- RuPtZnAl (F-43m): N12 D(E) averaged from about 0.2 eV below to about 0.2 eV above EF 0.303 states/eV per atom, mean Fermi velocity ⟨vF⟩ 7.565 10⁵ m/s, G_Hill 92.86 GPa, Young's modulus (Voigt–Reuss–Hill average) 241.8 GPa, elastic stiffness c11 311.0 GPa, elastic stiffness c12 150.0 GPa
- anti-NiAs-type niobium nitride, under 10 GPa pressure: DFT-LDA D(E) averaged from about 0.2 eV below to about 0.2 eV above EF 0.194 states/eV per atom, mean Fermi velocity ⟨vF⟩ 5.066 10⁵ m/s